Calculated properties

Formula	Space group	Case	Theory	Remark	Result
hexagonal CoFe7	P-6m2	(11-20) slab, t_film = 4.9 Å	EAM (force field)	-	surface energy 1.71 J m-2
Pd2AgTe4	I41/amd	Se substituting for Te, 1 in 16	HISS	-	average DOS within approximately ±0.4 eV of the Fermi level 0.430 states/eV per atom
hexagonal Al2CuTi6	P-62m	-	DFT (LDA)	-	average DOS within approximately ±0.4 eV of the Fermi level 1.160 states/eV per atom
monoclinic ZnMgBe2Ge4N8	Pm	-	hybrid DFT (HSE06)	-	CBM effective mass 0.26 mₑ
tetragonal PtS	P4_2/m	platinum-site antimony (SbPt) (site 2 of 3), substitution level 1/16	optB88-vdW	doubtful: it includes the strain energy of another functional's geometry	substitutional energy 1.10 eV
orthorhombic GaSBr	Pmn2_1	free-standing 2D crystal, 1 layer thick	PBEsol+D3(BJ)	-	calculated lowest direct bandgap 2.410 eV
orthorhombic TlNa4I5	Immm	(010) slab, t_film = 9.9 Å	PBEsol+D3	-	EA 2.26 eV
cubic MnCaCs2F6	Fm-3m	fluorine-site chlorine (ClF), substitution level 1/18	r2SCAN+rVV10	-	substitutional energy 2.52 eV
PtPd3Te8	C2/m	P substituting for Te (site 2 of 3), 1 in 24	hybrid DFT (HSE06)	-	average DOS within approximately ±0.4 eV of the Fermi level 0.341 states/eV per atom
LaPd3RhHg	R3m	-	MACE-MPA-0 (machine-learned potential)	-	modulus of rigidity (Hill average) 32.85 GPa; VRH Young's modulus 89.26 GPa; max. Γ phonon freq. (computed cell) 212.6 1/cm; enthalpy of mixing ΔH_mix from the F-43m end members LaPd4Hg and LaRh4Hg 24.65 meV/atom; Poisson's ratio (Voigt–Reuss–Hill average) 0.359; polycrystalline longitudinal sound velocity 3.666 km/s
Rh5CuAl6	Immm	(001) surface, 12.8 Å film	vdW-DF3-opt1	-	average DOS within approximately ±0.2 eV of the Fermi level 0.382 states/eV per atom
WPd6In	P4/mmm	neutral Pd vacancy (next to 2 In, 8 Pd and 2 W), 32-atom cell	DFT (r2SCAN)	-	average outward breathing displacement of the defect's nearest neighbours -0.044 Å; maximum host-atom displacement 0.104 Å
Hf5TiC2N4	P-3m1	-	SG4	-	average DOS within approximately ±0.4 eV of the Fermi level 0.262 states/eV per atom
monoclinic HgCu2SiSSe3	Cm	(010) slab, t_film = 12.0 Å	MS-PBEl	doubtful: it includes the strain energy of another functional's geometry	surface energy 0.28 J m-2
orthorhombic Rh2Sb	Pnma	neutral antimony on the rhodium site (SbRh) (site 2 of 2), 24-atom simulation cell	DFT (r2SCAN)	-	average DOS within approximately ±0.4 eV of the Fermi level 0.484 states/eV per atom
monoclinic AgNiSe3	C2/m	-	DFT (r2SCAN)	-	lattice parameter a 6.707 Å; b-axis lattice constant 11.69 Å; length of lattice vector c 5.840 Å; crystallographic density D_x 6.689 g/cc; mean nearest-neighbor separation 2.454 Å; angle β between the conventional lattice vectors a and c 119.0 degrees
rhombohedral Ga2In3P4Sb	R3m	-	DFT (PBEsol)	-	bulk elastic modulus 64 GPa
rhombohedral FeNb3Zr2	R-3m	iron-site cobalt (CoFe), substitution level 1/4	DFT (r2SCAN)	-	average DOS within approximately ±0.4 eV of the Fermi level 0.861 states/eV per atom
hexagonal SrHOI	P6_3mc	neutral oxygen self-interstitial (O_i), supercell size: 32 atoms, reference: pure elements	vdW-DF-C09	doubtful: it includes the strain energy of another functional's geometry	E_f 0.04 eV
Ba2Cu3O5	Cmmm	neutral O vacancy (site 3 of 3), 50-atom cell	BLYP	-	average DOS within approximately ±0.4 eV of the Fermi level 0.284 states/eV per atom
tetragonal CuAg3Co3Ir	P-4m2	iridium-site indium (InIr), substitution level 1/4	DFT (PBEsol)	-	lattice parameter a 3.868 Å; length of lattice vector c 7.255 Å; average distance from the dopant site to its 12 nearest neighbors 2.788 Å; per-atom volume change ΔV/V_0 1.294 %
trigonal CrMo7N8	P3m1	molybdenum-site tungsten (WMo) (site 3 of 3), substitution level 1/14	DFT (PBEsol)	-	substitutional energy 0.30 eV
monoclinic Bi4Pt2Rh	C2/m	-	MS1	doubtful: it includes the strain energy of another functional's geometry	heat of formation -0.26 eV/atom
Mg3La2Zn3	R3m	(11-20) surface, 10.0 Å film	SG4	doubtful: it includes the strain energy of another functional's geometry	surface energy 1.03 J m-2